Calculated properties

| Compound | System | Functional | Remark | Result |
|---|---|---|---|---|
| film of Mn2Au(001) on BaCl2(100) | - | r2SCAN+rVV10 with HSE06 band edges | this method failed a lab check: a barrier's change between two metals on one substrate | electron barrier 1.62 eV; hole barrier 4.63 eV |
| K(110) on HfO2(111) (baddeleyite structure) | - | r2SCAN+rVV10 | - | spacing 2.07 Å |
| interface of KxAg1−xNbO3 (x = 0.5) with K0.5Ag0.5Ta0.5Nb0.5O3 (substrate: SrTiO3(001)) | - | a dielectric-dependent hybrid+SOC | - | hole barrier from the first layer into the second 0.098 eV; calculated first layer's gap 2.588 eV; calculated second layer's gap 2.999 eV |
| Ba3Tl gate on amorphous ZrO2 | - | r2SCAN with HSE06 band edges | a learned potential made the glass; doubtful | hole barrier 4.382 eV |
| fluorite-structured CeO2(111) covered by Re(0001) | - | r2SCAN+rVV10 | - | spacing 1.29 Å |
| film of NbFeSb(110) on hexagonal Si3N4(11-20) | - | r2SCAN+rVV10 | - | work of separation 2.23 J/m²; shortest distance across 1.88 Å; interface dipole -3.38 eV |
| Cmcm CaAg(001) on P4/nmm BaHfN2(001) | - | r2SCAN+rVV10 with HSE06 band edges | this method failed a lab check: a barrier's change between two metals on one substrate | electron barrier 0.66 eV; hole barrier 1.48 eV |
| tin replacing silicon at the interface between NiSi(100) and Si(111) | sheet concentration of 1.3×10¹⁴ atoms/cm² | HSE | the contact is strongly strained; an idealized interface; the same calculation in r2SCAN failed its lab check | segregation energy (from the interior of Si) -0.21 eV; segregation energy (from the interior of NiSi) -0.58 eV; partition energy (inside NiSi less inside Si) 0.38 eV |
| SiGe/amorphous Al0.9Si0.1O1.55 interface | - | r2SCAN with hybrid band edges | a learned potential made the glass; this method failed its lab check | electron barrier 2.174 eV; hole barrier 4.445 eV |
| hydrogen interstitial at the interface between TiN(001) and In0.5Ga0.5As(001) | sheet concentration of 1.44×10¹⁴ atoms/cm² | HSE | the Fermi level reaches a band edge; an idealized interface; the same calculation in r2SCAN failed its lab check on Si and Ge | electron barrier 0.09 eV; hole barrier 0.54 eV |
| ZrN(100)–1L-SnS2 interface | - | r2SCAN+rVV10 with HSE06 band edges | the sheet didn't stay whole; this method failed a lab check: a barrier's change between two contacts, against spectra | electron barrier 0.151 eV; hole barrier 2.312 eV |
| SiO2(001) (α-cristobalite type) covered by Al3Sc(111) | - | r2SCAN+rVV10 | - | spacing 1.30 Å |
| Ge/amorphous B0.9Mg0.1O0.88N0.38 interface | - | r²SCAN | a learned potential made the glass; this method failed its lab check | insulator density 1.790 g/cm³; insulator's optical permittivity 2.338 |
| Si in place of Ge at the interface of Y3Ge5(0001) on Ge(111) | 1.2×10¹⁴ per cm² | HSE | a coarse k-mesh; an idealized interface; the same calculation in r2SCAN failed its lab check | shift of the electron barrier (doped less clean) 0.00 eV |
| ZrAl3 on InGaP2(110) | - | r2SCAN with HSE06 band edges | this method failed its lab check | electron barrier 0.76 eV; hole barrier 0.97 eV |
| Rh(111)–1L-GaTe interface | - | r2SCAN+rVV10 | - | unrelaxed work of separation 1.465 J/m²; spacing 2.357 Å; work function of the contact 5.266 eV; change of vacuum level on adding the sheet -0.871 eV |
| film of cubic C(100) on Pd(100) | - | r2SCAN+rVV10 | an idealized interface; this method failed its lab check | inverse interface capacitance with relaxed ions -2.0 m²/F; added equivalent oxide thickness with relaxed ions -0.7 Å |
| K on 4H-SiC(0001) | - | r²SCAN | - | interface energy 2.63 J/m² |
| Na3PaF8(110)/AlSb(110) heterojunction | - | r2SCAN+rVV10 with HSE06 band edges | - | valence offset (film less substrate) -5.92 eV; conduction offset (film less substrate) -1.17 eV |
| film of Ti2AlC(0001) on cubic GeTe(111) | - | r2SCAN+rVV10 | this method failed a lab check: work of separation | work of separation 3.14 J/m² |
| interface of AgTaO3 with KxAg1−xNbO3 (x = 0.5) (substrate: K0.5Ag0.5NbO3(001)) | - | a dielectric-dependent hybrid+SOC | - | hole barrier from the first layer into the second 0.174 eV; calculated first layer's gap 3.277 eV; calculated second layer's gap 2.731 eV |
| film of CaF2(111) on 1L-HfSe2 | - | r2SCAN+rVV10 | this method missed its lab check | electronic permittivity of the film along the normal 2.21 |
| P63mc CuI(11-20) on Ia-3 Lu2O3(100) | - | r2SCAN+rVV10 with HSE06 band edges | - | valence offset (film less substrate) 1.77 eV; conduction offset (film less substrate) -1.35 eV |
| I-42d ZnSnAs2(100) on I-42d ZnGeAs2(100), fit 3 | - | r2SCAN+rVV10 with HSE06 band edges | not checked against measurements | valence offset (film less substrate) -0.01 eV; conduction offset (film less substrate) -0.38 eV |